| crystal | space group | case | functional | remark | result |
|---|---|---|---|---|---|
| amorphous InGaZnO4 of low density (5.53 g/cm³) | - | Ga atom (bonded to 5 O at 1.83 to 2.19 Å), defect-free, quenched sample 2 | r2SCAN with semicore states | such values missed their lab check; a learned potential made the glass | quadrupole interaction constant C_Q of the ⁷¹Ga nucleus 27.1 MHz |
| Ir self-diffusion along the Σ3 (111)[1-10] symmetric tilt grain boundary in fcc Ir | - | - | r²SCAN | this method missed its lab check | Ir vacancy migration energy along [11̄0] 2.24 eV; Ir vacancy migration energy along [112̄] 2.24 eV; migration energy of the Ir self-interstitial atom (SIA) in the [11̄0] direction 0.19 eV; migration energy of the Ir self-interstitial atom (SIA) in the [112̄] direction 0.19 eV |
| a-Al₂O₃ with an OH site density of 7.2 sites/nm² | - | full inhibitor layer of 1,3-dimethylimidazol-2-ylidene (bound by IMe → IMe*), 1.11 nm² cell, 0.9 molecules per nm² | transition-state theory on r2SCAN+rVV10 | this method missed its lab check on layers' densities and losses; one more molecule would fit; one patch of a glass that a learned potential made; the slab has a lower form | log10 of the molecular desorption rate constant in s⁻¹ at 150 °C -2.8; log10 of the molecular desorption rate constant in s⁻¹ at 250 °C 1.2; log10 of the molecular desorption rate constant in s⁻¹ at 350 °C 3.9; log10 of the molecular desorption rate constant in s⁻¹ at 450 °C 5.8 |
| Al₃Ru₂ | I4/mmm, #139 | vacancies created by randomly removing Ru atoms, 12.0 per 100 lattice sites, or 30% of the Ru sites | PBEsol | - | density of states at the Fermi level 0.35 states/(eV atom) |
| free-standing Hf₀.₅Zr₀.₅O₂ slab (parent phase: polar orthorhombic Pca21, orientation: (001), cation layers: 6) | - | polar axis c, Hf and Zr in alternate planes, with 1 × (O added as a peroxide) on each face per 26 Å² cell, faces named by its polarization as cut | r2SCAN+rVV10 | not checked against measurements; the film left that phase as it relaxed, and what it became depends on the search | mean bond length of peroxide O bound to 2 cations (at the polarization's positive face) 2.20 Å; mean Bader charge of peroxide O bound to 2 cations (at the polarization's positive face) -0.69 e |
| gas-phase dissociation IrCp(py)⁻ (rearranged) → Ir(py) + Cp⁻ | - | py: pyridine | ωB97M-V//ωB97X-D3(BJ) | not checked against measurements; the ion is at best metastable; a dipole-bound anion wouldn't show in this basis | 0 K dissociation energy 3.24 eV |
| bare Mo(110) | - | reaction butanal → C4H7O* + H* (by C-H scission), 1.12 nm² cell, gas at 10 Pa | transition-state theory on rev-vdW-DF2//r2SCAN+rVV10 | this method missed its lab check on sticking probabilities; assumes that the H is carried off | lg(r_net / s⁻¹) per site, competing pathways excluded, T = 150 °C 4.5; lg(r_net / s⁻¹) per site, competing pathways excluded, T = 250 °C 4.4; lg(r_net / s⁻¹) per site, competing pathways excluded, T = 350 °C 4.4; lg(r_net / s⁻¹) per site, competing pathways excluded, T = 450 °C 4.4 |
| gaseous SiHCl2SiHCl2 | - | - | ωB97X-D3(BJ) | - | μ 0.00 D |